1. Mn3Zn2Ge5 (P21/m, no. 11): DFT (r2SCAN) density 6.73 g/cm³, energy above competing phases 74 meV/atom, cohesive energy 3.23 eV/atom, states at Fermi level 0.37 per eV per atom
2. NiSi3 (Cmcm, no. 63): DFT (r2SCAN) density 3.55 g/cm³, energy above competing phases 214 meV/atom, cohesive energy 4.71 eV/atom, states at Fermi level 0.31 per eV per atom
3. NaV(SO4)F2 (P21/c, no. 14): r2SCAN+U density 3.22 g/cm³, energy above competing phases 15 meV/atom
4. Cs3CoFe3O8 (P1, no. 1): r2SCAN+U density 4.35 g/cm³, energy above competing phases 20 meV/atom
5. ReMn (P-6m2, no. 187), nonmagnetic calculation: DFT (r2SCAN) density 15.62 g/cm³, cohesive energy 5.02 eV/atom, states at Fermi level 1.146 per eV per atom
6. Ba3Rh8O16 (P-4m2, no. 115): DFT (r2SCAN) density 6.58 g/cm³, energy above competing phases 145 meV/atom, cohesive energy 4.82 eV/atom, states at Fermi level 0.38 per eV per atom
7. LuGa4 (I4/mmm, no. 139): DFT (r2SCAN) density 8.13 g/cm³, cohesive energy 3.50 eV/atom, states at Fermi level 0.291 per eV per atom
8. ZrTiW2Mo2O14 (P-1, no. 2), nonmagnetic calculation: r2SCAN+rVV10 density 6.63 g/cm³, cohesive energy 6.60 eV/atom, states at Fermi level 0.065 per eV per atom
9. NaAlGe2Se2 (R3m, no. 160): r2SCAN+rVV10 density 4.00 g/cm³, energy above competing phases 289 meV/atom, cohesive energy 3.59 eV/atom, states at Fermi level 0.13 per eV per atom
10. MgNiAl5 (P4mm): DFT (r2SCAN) density 3.20 g/cm³, energy above competing phases 115 meV/atom, cohesive energy 3.60 eV/atom, states at Fermi level 0.30 per eV per atom
11. YMnCo4 (F-43m): revTPSS density 7.82 g/cm³, states at Fermi level 1.22 per eV per atom
12. LaScC2 (P21/c, no. 14): r2SCAN+rVV10 density 5.00 g/cm³, energy above competing phases 112 meV/atom, cohesive energy 6.32 eV/atom, states at Fermi level 0.13 per eV per atom